First-principles data

TaMoSe4 (C2/m, #12), sheet, 1 layer thick | PBE+D3(BJ) | work function 5.36 eV
bcc Fe, (001) slab, 18.4 Å thick film | DFT-PBE | work function 3.89 eV; vs measured: work function = 4.4 eV ((001) face, approximate value)
TaNbC (P3m1, #156), (11-20) slab, 6.3 Å thick film | DFT-PBE | work function 3.49 eV
MoGeSi (Pmn21), (100) surface, 5.1 Å film | DFT-PBE | work function 4.57 eV
IrCoGeSi (P21, #4), (100) slab, 9.3 Å thick film | revPBE | work function 4.45 eV
TiSSe, sheet | DFT-PBEsol (remark: doubtful) | work function 5.51 eV
NbWSe4 (C2/m, #12), sheet, 1 layer thick | DFT (LDA) | work function 5.63 eV
TiMoNi4 (C2/m, #12), (110) slab, 10.1 Å thick film | DFT-r2SCAN | work function 4.48 eV
PtNiGeSi (Pmn21, #31), (100) slab, 5.3 Å thick film | DFT-PBEsol | work function 4.73 eV
HfCoNiSi2 (I-4m2), (100) surface, 7.4 Å film | DFT-PBEsol | work function 4.52 eV
CoTe (P63/mmc, #194), (11-20) slab, 5.9 Å thick film | DFT-PBE | work function 4.64 eV
PtCo2Si6 (Immm, #71), (001) slab, 5.8 Å thick film | DFT-r2SCAN | work function 4.94 eV